{"formula": "HfZrO4", "sg": "P21", "case": "(100) surface, 5.0 Å film", "xc": "GGA-PBE", "ionisation energy [eV]": 7.33}